Calculated properties

The (311) surface plane of gold (Fm-3m) (slab thickness = 13.8 Å) was studied in PBE+D3(BJ) (remark: doubtful: it includes the strain energy of another functional's geometry), where its surface energy equals 1.5 J/m2. In experiments on Au (Fm-3m), the mean surface energy is 1.39 J/m² (polycrystal). Within PET-OMat-S (machine-learned potential), the (001) surface of CeFeNiSi (Cmcm) (4.0 Å film) is found to have a surface energy of 1.5 J/m2. Within DFT (PBEsol), the (001) surface plane of fcc metallic lead (slab thickness = 14.8 Å) is found to have a surface energy of 0.4 J/m2. Measurements on Pb (fcc, Fm-3m) find a mean surface energy of 0.56 J/m². Within RPBE, the (11-20) surface of TaSiC2 (P63mc) (8.0 Å film) (remark: doubtful: it includes the strain energy of another functional's geometry) is found to have a surface energy of 1.7 J/m2. The (110) surface plane of α-copper indium diselenide (slab thickness = 6.1 Å) was studied in PBE+D3 (remark: doubtful: it includes the strain energy of another functional's geometry), where its surface energy equals 0.6 J/m2. The (110) surface plane of ordered Hf0.5Zr0.5C (P4/mmm) (slab thickness = 4.6 Å) was studied in PET-OMat-S (machine-learned potential), where its surface energy equals 1.7 J/m2. Within r2SCAN meta-GGA, the (001) surface plane of diiron silicide (I4/mmm) (slab thickness = 8.8 Å) (remark: doubtful: it includes the strain energy of another functional's geometry) is found to have a surface energy of 2.3 J/m2. Within r2SCAN meta-GGA, the (11-20) surface of Cd3S2Te (P-3m1) (4.0 Å film) (remark: doubtful: it includes the strain energy of another functional's geometry) is found to have a surface energy of 0.2 J/m2.